{"formula": "monoclinic Ba2Sr4C9", "sg": "C2/m, No. 12", "xc": "DFT-r2SCAN", "volume per atom [Å3/atom]": 18.6}
{"formula": "rhombohedral Ni3Ga3Ge2", "sg": "R3m, No. 160", "xc": "DFT-r2SCAN", "K0 [GPa]": 130}